We ran r2SCAN+rVV10 shifted to the HSE06 gap on RbYTiS4 (P21/m) and found that its onset of direct absorption at 1 per μm is 3.22 eV, its calculated onset above band gap is 0.17 eV, its onset of direct absorption at 10 per μm is 3.34 eV, its direct absorption at 589 nm is 0.00 per μm and its efficiency of an ideal solar cell 0.5 μm thick by direct absorption is 2.8 %.